Simulation summary

Task: estimate the r2SCAN ΔSCF on r2SCAN+rVV10 geometries result for a surface W atom (bonded to H and 10 W; 0.1 Å below the adsorbate-free surface's top heavy atom) beside the adsorbed product of the step Ta(NMe2)5 → Ta(NMe2)4* + NMe2* on bare W(110) (coverage 0.88 per nm²) (remark: its lab check passed, but had no case like this; the product may have lower forms).
Answer: W 4f7/2 binding energy (referenced to the Fermi level, calibrated to one measured line) 31.02 eV, W 4f7/2 core-level shift with respect to the substrate line -0.37 eV, W 4f7/2 initial-state shift vs. the substrate line -0.22 eV and screening component of the substrate-referenced tungsten 4f7/2 binding-energy shift -0.15 eV